Computed values

r²SCAN ΔSCF gives an O atom (neighbours Ga at 1.88 Å (which has 4 O), Zn at 1.94 Å (4 O), In at 2.33 Å (5 O); 1.53 Å from the defect) at an O vacancy (charge +2; the missing O was bonded to 2 In, 1 Ga and 1 Zn; nearest metals Ga at 1.7 Å, Zn at 2.1 Å, In at 2.4 Å, In at 2.5 Å and In at 3.5 Å) in amorphous In-Ga-Zn-O (In:Ga:Zn = 2:3:1) (remark: not checked against measurements; a learned potential made the glass; includes a lasting rearrangement of the glass; without the cell's charged background, about 0.2 eV higher per unit of positive charge) an O 1s core-level shift (CLS) from the mean O binding energy in the pristine film of 0.32 eV. HSE06 ΔSCF on r²SCAN geometries predicts that the O atom (of those within 4 Å) whose 1s level changes most at an O vacancy holding one H (charge +1) in amorphous-phase InGaZnO₄ (remark: not checked against measurements; a learned potential made the glass; without the cell's charged background, about 0.2 eV higher per unit of positive charge; some sites aren't minima in HSE06; some sites include a lasting rearrangement of the glass) has a chemical shift of the O 1s binding energy with respect to its average in the defect-free film, averaged over the 3 O atoms bound to 1 In and 3 Zn of 0.11 eV. LAK ΔSCF on r²SCAN geometries predicts that an O atom (neighbours Ga at 1.89 Å (which has 4 O), Ga at 1.94 Å (4 O), Zn at 2.05 Å (5 O), Ga at 2.26 Å (5 O); 3.7 Å from the defect) at an O vacancy holding one H (charge +1; as H on metal; the missing O was bonded to 2 Ga and 2 Zn; nearest metals Zn at 1.6 Å, Zn at 1.9 Å, Ga at 3.1 Å, Zn at 3.1 Å and Ga at 3.2 Å) in amorphous GaZnO_x (Ga/Zn = 1/1) (remark: not checked against measurements; a learned potential made the glass; includes a lasting rearrangement of the glass; without the cell's charged background, about 0.2 eV higher per unit of positive charge) has an O 1s core-level shift (CLS) from the mean O binding energy in the pristine film of 0.36 eV. PBEsol ΔSCF on HSE06 geometries gives an O atom (bonded to 2 Si at 1.64 to 1.66 Å with an angle of 137°; 2.9 Å from the defect's centre; 1.2 Å into the amorphous SiO2 from the interface) at a regular Si-Si bond with added NH (charge 0; 1.4 Å into the Si from the interface) in a stack of SiO2 on Si(001) (model 2) (remark: atoms' shifts narrowly missed their lab check; one small model of the interface) a ΔEB(O 1s) relative to the same atom in the defect-free system of 0.16 eV, an O 1s ΔBE, initial-state part (with defect minus without, same atom) of 0.23 eV and a core-hole screening contribution to the O 1s shift with respect to the same atom in the absence of the defect of -0.07 eV. HSE06 ΔSCF on r²SCAN geometries gives an O atom (of a hydroxyl; neighbours In at 2.16 Å (which has 6 O), Zn at 2.21 Å (5 O), In at 2.40 Å (5 O); H at 1.002 Å; 1.0 Å from the defect) at interstitial H (charge -1; as a hydroxyl; nearest metals In at 2.6 Å, In at 2.6 Å, Zn at 2.7 Å, In at 2.8 Å and In at 2.8 Å) in amorphous In-Ga-Zn-O (In:Ga:Zn = 4:1:1) (remark: a learned potential made the glass; metals trap two of the electrons, and in HSE06 such forms are almost never as stable as charge +1; without the cell's charged background, about 0.2 eV higher per unit of positive charge) an O 1s core-level shift (CLS) from the mean O binding energy in the pristine film of 0.40 eV. r²SCAN ΔSCF gives an O atom (bonded to 2 Hf at 1.96 to 2.00 Å and 1 Ti at 2.05 Å; 2.9 Å from the defect's centre; 2.0 Å into the monoclinic HfO2(010) from the electrode's outer plane) at O on N's site (in the electrode's outer plane) in a stack of monoclinic HfO2(010) between TiN(001) electrodes (remark: atoms' shifts narrowly missed their lab check; one small model of the interface; the stack has a lower, rebuilt form) a ΔEB(O 1s) relative to the same atom in the defect-free system of 0.08 eV. RPBE ΔSCF on r²SCAN+rVV10 geometries gives an O atom (bonded to 2 Si and Ti of the surface) of reacted O2 (split into 2 × O (on Si and Ti)) on bare (001) surface of C54-TiSi₂ (surface concentration Γ = 0.64 nm⁻²) (remark: not checked against measurements; the thin slab distorts; the surface is metastable, as it has a lower form; other products may be lower) a XPS chemical shift of O 1s vs. O bonded to 2 H in H₂O(g) (adsorbate-free surface work function added) of -4.89 eV. r²SCAN ΔSCF predicts that interstitial H complexed with interstitial H in zinc oxide (ZnO) (charge 0, atom: O with 4 Zn at 1.96 to 2.01 Å, 2.2 Å from the defect) (remark: such values missed their lab check) has a ΔBE(O 1s) vs. defect-free bulk of -0.15 eV, an initial-state contribution to the O 1s core-level shift relative to the perfect crystal of -0.13 eV and a final-state relaxation contribution to the O 1s BE shift from the perfect-lattice value of -0.02 eV.